[r2SCAN] amorphous In-Ga-Zn-O (In:Ga:Zn = 1:4:1), O atom (bonded to 3 Ga at 1.89 to 1.93 Å), quenched sample no. 1, free of defects (remark: such values missed their lab check; a learned potential made the glass): ¹⁷O QCC (C_Q) = 6.56 MHz, quadrupole asymmetry parameter η = 0.11
[r2SCAN + Boltzmann transport with a constant mean free path] Sr₃Sn₅ [No. 63], geometry optimized at the r²SCAN level, axis convention b < a < c (remark: not checked against measurements): transverse ordinary magnetoresistance Δρ/ρ0 (three-axis mean, B × mean free path = 100 T·nm) = 3.4 %, transverse ordinary magnetoresistance Δρ/ρ0 (three-axis mean, B × mean free path = 1000 T·nm) = 87 %, orbital contribution to the longitudinal magnetoresistance at Bλ = 100 T nm, averaged over x, y and z = 1.8 %, orbital contribution to the longitudinal magnetoresistance at Bλ = 1000 T nm, averaged over x, y and z = 33 %
[LDA] polar orthorhombic (Pca21) HfO₂ with Er on 6.25% of the cation sites and compensating vacancies on 1.56% of the O sites, (111)-oriented film at +2% biaxial strain, single Hf₃₀Er₂O₆₃ special quasirandom structure (remark: not checked against measurements): orientationally averaged static dielectric constant, clamped cell = 23.9, static dielectric constant perpendicular to the film plane at constant strain = 22.6, orientationally averaged ε∞ = 5.08, static dielectric tensor component ε11 at fixed strain, with 1 along the long axis a = 20.3, ε22^S (static) = 25.5, εcc(0) at fixed strain, c being the polar axis = 25.8
[r2SCAN] Ir [No. 225], under [111] uniaxial compressive stress (remark: past the first instability in r2SCAN): smallest eigenvalue ρv² of the acoustic tensor under 10% compressive strain = 110.1 GPa, smallest eigenvalue ρv² of the acoustic tensor under 12% compressive strain = 63.7 GPa, smallest eigenvalue ρv² of the acoustic tensor under 14% compressive strain = 1.7 GPa
[r2SCAN on HSE06 geometries] monoclinic HfO2 [P21/c], Ta on Hf's site, charge -1, spin 1, about C1 symmetry, nucleus: O with 2 Hf at 2.00 to 2.07 Å and 1 Ta at 2.11 Å, 2.11 Å from the atom with the most spin: eQV_zz/h at the ¹⁷O nucleus = -1.48 MHz, spin density integrated over the atom's Voronoi cell = 0.082 electrons
[r2SCAN] P_Si at the CoSi₂(111)/Ru(0001) coincidence interface (Si-terminated CoSi₂), 1 solute per 0.86 nm², 7:13 surface unit cell match, twist angle 5.2°, Ru strain 2% and 2% (remark: not checked against measurements; an idealized interface, with no sites tried inside the Ru): impurity segregation energy at the most favourable site with respect to a substitutional lattice site in bulk CoSi₂ (negative = exothermic) = -0.41 eV
[r2SCAN+rVV10] bare amorphous InGaZnO4, C atom (bonded to 3 H and C; C-C 1.52 Å) of intact adsorbed SiH3(NiPr2), coverage 0.86 per nm² (remark: one small patch, and a learned potential made the glass; partly dissociated, with a bond stretched by over 18%; at best metastable, as a reacted form is lower; a bond of the surface opens): distance from C to its nearest bonded H neighbour = 1.09 angstrom, longest C–H bond = 1.10 angstrom, height above the topmost non-hydrogen atom of the adsorbate-free surface = 1.4 angstrom
[LAK on r2SCAN geometries] amorphous form of Ga₂O₃, O atom (bonded to 3 Ga; 2.89 Å from the defect) at interstitial H (charge -1; as H on metal; nearest metals Ga at 1.7 Å, Ga at 1.8 Å, Ga at 2.6 Å, Ga at 3.2 Å and Ga at 3.4 Å) (remark: such values missed their lab check; a learned potential made the glass; usually not the lowest form at this charge): ¹⁷O QCC (C_Q) = 4.95 MHz